{"compound": "trigonal AlScSi2", "space_group": "P-3m1", "method": "r²SCAN", "lowest optical phonon at the zone centre (negative if imaginary) [cm⁻¹]": 113.7}
{"compound": "Ag8Zr", "space_group": "I4/mmm", "method": "r²SCAN", "lowest optical phonon at the zone centre (negative if imaginary) [cm⁻¹]": 75.82}
{"compound": "tetragonal Al3Ni3PtCo", "space_group": "P4mm", "method": "PBEsol", "lowest optical phonon at the zone centre (negative if imaginary) [cm⁻¹]": 94.90}
{"compound": "cubic PbCo2Mn", "space_group": "Fm-3m", "method": "MACE-MPA-0 (machine-learned potential)", "lowest optical phonon at the zone centre (negative if imaginary) [cm⁻¹]": 171.9}
{"compound": "monoclinic C2H4P4", "space_group": "Cc", "system": "pressurized to 3 GPa", "method": "rVV10", "lowest optical phonon at the zone centre (negative if imaginary) [cm⁻¹]": 46.41}
{"compound": "In2Al3As3P2", "space_group": "Imm2", "method": "PET-MAD-S 1.6 (machine-learned potential)", "lowest optical phonon at the zone centre (negative if imaginary) [cm⁻¹]": 58.00}
{"compound": "monoclinic PdCuCo10", "space_group": "Cm", "method": "PET-OMat-S (machine-learned potential)", "lowest optical phonon at the zone centre (negative if imaginary) [cm⁻¹]": 96.44}
{"compound": "Pt4Co2PdNi", "space_group": "Amm2", "method": "PET-OMat-S (machine-learned potential)", "lowest optical phonon at the zone centre (negative if imaginary) [cm⁻¹]": 43.44}
{"compound": "tetragonal Ru8W", "space_group": "I4/mmm", "method": "PET-OMat-S (machine-learned potential)", "lowest optical phonon at the zone centre (negative if imaginary) [cm⁻¹]": 115.2}
{"compound": "hexagonal Ir6UGe6", "space_group": "P6/mmm", "method": "SevenNet-l3i5 (machine-learned potential)", "remark": "not the ground state", "lowest optical phonon at the zone centre (negative if imaginary) [cm⁻¹]": -58.40}
{"compound": "SbGa3P2As2", "space_group": "R3m", "method": "PET-OMAD-S (machine-learned potential)", "lowest optical phonon at the zone centre (negative if imaginary) [cm⁻¹]": 18.11}
{"compound": "trigonal Cd5MgS2Te4", "space_group": "P3m1", "method": "PET-OMat-S (machine-learned potential)", "lowest optical phonon at the zone centre (negative if imaginary) [cm⁻¹]": 19.10}
{"compound": "triclinic C20H20F6O4PS12", "space_group": "P-1", "system": "pressurized to 1.5 GPa", "method": "r²SCAN+D3(BJ)", "lowest optical phonon at the zone centre (negative if imaginary) [cm⁻¹]": 39.77}
{"compound": "rhombohedral Al6GaP6Sb", "space_group": "R3m", "method": "PET-OMAD-S (machine-learned potential)", "lowest optical phonon at the zone centre (negative if imaginary) [cm⁻¹]": 41.27}
{"compound": "As3S3O2", "space_group": "I4/mmm", "method": "SevenNet-0+D3(BJ) (machine-learned potential)", "lowest optical phonon at the zone centre (negative if imaginary) [cm⁻¹]": -178.1}
{"compound": "tetragonal CuAgCo2", "space_group": "P4mm", "method": "EAM (force field)", "lowest optical phonon at the zone centre (negative if imaginary) [cm⁻¹]": 96.26}
{"compound": "cubic AlZnAgSc", "space_group": "F-43m", "method": "HSE12", "lowest optical phonon at the zone centre (negative if imaginary) [cm⁻¹]": 121.7}
{"compound": "monoclinic C2H4N2S2", "space_group": "P21/c", "system": "pressurized to 4 GPa", "method": "r²SCAN+D3(BJ)", "lowest optical phonon at the zone centre (negative if imaginary) [cm⁻¹]": 90.36}
{"compound": "orthorhombic C4H11NO2Te", "space_group": "Pmn21", "system": "pressurized to 1.5 GPa", "method": "r²SCAN+D3(BJ)", "lowest optical phonon at the zone centre (negative if imaginary) [cm⁻¹]": 59.60}
{"compound": "Ni3IrPt4", "space_group": "I4/mmm", "method": "SevenNet-l3i5 (machine-learned potential)", "lowest optical phonon at the zone centre (negative if imaginary) [cm⁻¹]": 57.83}
{"compound": "hexagonal SnMn4C2As", "space_group": "P-6m2", "method": "LDA", "remark": "not the ground state", "lowest optical phonon at the zone centre (negative if imaginary) [cm⁻¹]": 85.81}
{"compound": "trigonal MoInNaF6", "space_group": "P312", "method": "PET-OMat-S (machine-learned potential)", "lowest optical phonon at the zone centre (negative if imaginary) [cm⁻¹]": 26.04}
{"compound": "orthorhombic Bi4Sc5Te", "space_group": "Immm", "method": "PET-MAD-S 1.6 (machine-learned potential)", "lowest optical phonon at the zone centre (negative if imaginary) [cm⁻¹]": 26.90}
{"compound": "cubic In3Mg", "space_group": "Pm-3m", "method": "LDA", "lowest optical phonon at the zone centre (negative if imaginary) [cm⁻¹]": 66.20}
{"compound": "monoclinic PbSn2MgTe4", "space_group": "P2/m", "method": "WC", "lowest optical phonon at the zone centre (negative if imaginary) [cm⁻¹]": 31.44}
{"compound": "monoclinic W2Ta5", "space_group": "C2/m", "method": "PBEsol", "lowest optical phonon at the zone centre (negative if imaginary) [cm⁻¹]": 99.78}
{"compound": "HfSn2S6", "system": "2D sheet, at the lattice parameters of Sn2PtS6", "method": "MACE-MPA-0 (machine-learned potential)", "lowest optical phonon at the zone centre (negative if imaginary) [cm⁻¹]": 36.96}
{"compound": "orthorhombic Cu7Pt2", "space_group": "Immm", "method": "MACE-MPA-0 (machine-learned potential)", "lowest optical phonon at the zone centre (negative if imaginary) [cm⁻¹]": 43.74}
{"compound": "cubic NbPbS3", "space_group": "Pm-3m", "method": "PET-MAD-S 1.6 (machine-learned potential)", "lowest optical phonon at the zone centre (negative if imaginary) [cm⁻¹]": -106.5}
{"compound": "Sb3N5", "space_group": "C2/c", "method": "PET-MAD-S 1.6 (machine-learned potential)", "lowest optical phonon at the zone centre (negative if imaginary) [cm⁻¹]": -195.1}
{"compound": "Ba2GeS3", "space_group": "C2/c", "method": "LDA", "lowest optical phonon at the zone centre (negative if imaginary) [cm⁻¹]": -90.48, "mean electronic relative permittivity": 6.873, "long-wavelength refractive index (mean over directions)": 2.622}
{"compound": "monoclinic ordered BiSe1.5S0.5", "space_group": "Cm", "method": "SevenNet-0+D3(BJ) (machine-learned potential)", "lowest optical phonon at the zone centre (negative if imaginary) [cm⁻¹]": 22.42}